| compound | symmetry | system | functional | remark | formation energy [eV] |
|---|---|---|---|---|---|
| NbSe2Te2Zr | P2/m | neutral vacancy on the tellurium sublattice, 24-atom cell, from the pure elements | DFT (LDA) | doubtful: it includes the strain energy of another functional's geometry | 2.16 |
| NbPt | P4/mmm | neutral oxygen interstitial, 32-atom cell, Nb-rich | DFT-PBEsol | - | -1.52 |
| AlAs2In2P | P3m1 | neutral vacancy on the phosphorus sublattice (next to 3 Al and 1 In), 48-atom cell, from the pure elements | r2SCAN+D3(BJ)-ATM | - | 3.50 |
| FePdNi6 | P-6m2 | neutral Fe-on-Ni antisite (site 1 of 2), 24-atom cell, from the pure elements | DFT-PBEsol | - | -0.17 |